compound	symmetry	method	remark	result
rock-salt holmium bismuthide	-	r2SCAN	-	density 10.05 g/cm³; energy above competing phases -281 meV/atom; states at Fermi level 0.11 per eV per atom
(0 1 0)-oriented BiIn$_3$Te$_3$ surface	Cm, no. 8	r2SCAN	on (010), next to In and Te	barrier to splitting gaseous H2 in r2SCAN 0.772 eV; transition-state energy for splitting H2 in r2SCAN 0.77 eV; energy of H2's fragments side by side in r2SCAN 0.72 eV
potassium tetratitanate (K$_2$Ti$_4$O$_9$)	C2/m, no. 12	HSE06	-	volume 13 Å³/atom
ZrMn6Ge6	P6/mmm	RPBE	on (0001)	double layer's capacitance in RPBE 15.8 μF/cm²; potential of zero charge in RPBE -0.09 V